Calculated properties

- TiNbGe (space group P4/nmm): DFT-r2SCAN orbital-resolved DOS at E_F for Ti 3d (eV⁻¹ per Ti atom) 0.68, orbital-resolved DOS at E_F for Nb 4d (eV⁻¹ per Nb atom) 0.66, orbital-resolved DOS at E_F for Ge 4s (eV⁻¹ per Ge atom) 0.004, orbital-resolved DOS at E_F for Ge 4p (eV⁻¹ per Ge atom) 0.061
- ScMn2B6 (space group Immm): DFT-r2SCAN magnitude of C_Q(Mn) 21.9 MHz, highest pure quadrupole resonance frequency of manganese 6.08 MHz
- Pd2In2Al (space group P-3m1): DFT-r2SCAN magnitude of C_Q(Al) 15.2 MHz, highest pure quadrupole resonance frequency of aluminum 4.56 MHz
- NpTi2O6 (space group C2/m): DFT-r2SCAN mean atomic volume 12.4 A^3/atom
- V3Cr2Au (space group P4/mmm): DFT-r2SCAN interband imaginary permittivity ε″ at 0.5 eV 54, interband imaginary permittivity ε″ at 0.75 eV 38, interband imaginary permittivity ε″ at 1 eV 37, interband imaginary permittivity ε″ at 1.25 eV 32, interband imaginary permittivity ε″ at 1.5 eV 31, interband imaginary permittivity ε″ at 2 eV 26
- CuAu2F12 (space group C2/c): DFT-r2SCAN E_hull 0.0 meV atom⁻¹, cohesive energy 2.60 eV atom⁻¹, mass density 5.93 g cm⁻³, DFT+SOC formation energy -1.216 eV atom⁻¹
- Na2PaNpN4 (space group P2/m): DFT-r2SCAN mean atomic volume 15.2 A^3/atom
- RbK3(TeO3)2 (space group P321): DFT-r2SCAN valence-band separation E_v1 − E_v2 0.15 eV